r2SCAN ΔSCF on r2SCAN+rVV10 geometries predicts that a C atom (in C2H5Al; bonded to 2 H, C and Al) of the adsorbed product of the step O-H* + O-AlEt2* → (O)2AlEt* + C2H6 (earlier: AlEt3 monomer binds at O-H and loses Et as C2H6) on OH-terminated amorphous SiO₂ (4.1 OH nm⁻²) (coverage 0.69 per nm²) (remark: not checked against measurements; one small patch, and a learned potential made the glass; the surface is metastable, as it has a lower form; the product may have lower forms) has a C 1s binding energy shift relative to C bonded to 2 H, C and Al in gas-phase triethylaluminum of 0.71 eV, an initial-state part of the C 1s shift (relative to C bonded to 2 H, C and Al in gaseous AlEt3) of 1.10 eV and a final-state (screening) part of the C 1s shift (relative to C bonded to 2 H, C and Al in gaseous AlEt3) of -0.39 eV.